{"compound": "cubic Li6CaCl8", "space_group": "Fm-3m", "method": "DFT (LDA)", "remark": "without LO-TO splitting", "highest phonon wavenumber at q = 0 (without LO–TO splitting) [1/cm]": 393}
{"compound": "trigonal Se", "method": "LAK", "theoretical E_gap [eV]": 1.62, "expt.": "band gap = 1.8 eV (grey (trigonal))"}